{"compound": "ZnHg₂Te₃", "space_group": "#44", "method": "r2SCAN", "formation enthalpy [eV/atom]": -0.31}
{"compound": "ZnCr₂", "space_group": "#139", "system": "keeping the Cr₂Al lattice", "method": "optB86b-vdW", "DOS within ~0.2 eV of EF [states/eV per atom]": 0.850, "average Fermi velocity [10⁵ m/s]": 2.116}